DFT results

hexagonal cobalt(II) sulfide (anion: S) was studied in r²SCAN, where its reaction energy for hydrolysis to H2S equals 0.23 eV per H₂O.